First-principles data

compound & symmetry & system & theory & remark & result \\
\hline
Ag2SeO4 & Fddd & - & r²SCAN + SOC & The undoped crystal's own electrons and holes change the coefficient by 10 μV/K or more up to 10¹⁸ per cm³ at 600 K and up to 10¹⁹ at 900 K, and the second set's often at heavier doping and lower temperature too. Those values, of which some even have their sign reversed, hang on the gap, and on giving electrons and holes the same relaxation time. r2SCAN usually makes a gap too narrow. HSE06 gives these bands a gap of 2.16 eV & intrinsic S at 600 K -626 uV/K; intrinsic S at 900 K -431 uV/K \\
ZnIn2SnO6 & R3 & n-type carriers & r²SCAN + SOC & - & absolute Seebeck coefficient S(T = 300 K) at doping level N = 1e+18 cm⁻³ -293 uV/K; absolute Seebeck coefficient S(T = 300 K) at doping level N = 1e+19 cm⁻³ -120 uV/K; absolute Seebeck coefficient S(T = 300 K) at doping level N = 1e+20 cm⁻³ -31 uV/K \\
V2O5 & C2/m & holes & r²SCAN + SOC & - & absolute Seebeck coefficient S(T = 600 K) at doping level N = 1e+18 cm⁻³ 804 uV/K; absolute Seebeck coefficient S(T = 600 K) at doping level N = 1e+19 cm⁻³ 606 uV/K; absolute Seebeck coefficient S(T = 600 K) at doping level N = 1e+20 cm⁻³ 408 uV/K; absolute Seebeck coefficient S(T = 600 K) at doping level N = 1e+21 cm⁻³ 212 uV/K \\
ErNi2Ge2 & I4/mmm & - & DFT-r2SCAN & - & resistivity temperature coefficient α at 300 K 0.35 % per K; ρ(77 K) 4.3 μΩ·cm; 8 nm wire resistivity at 300 K along the best of three axes 23 μΩ·cm; current-weighted average electron MFP ⟨ℓ⟩ at 300 K 5.7 nm; τ_Drude (300 K) 8.6 fs; electronic thermal conductivity κ_e at 300 K estimated using the Wiedemann-Franz law 32 W/m·K \\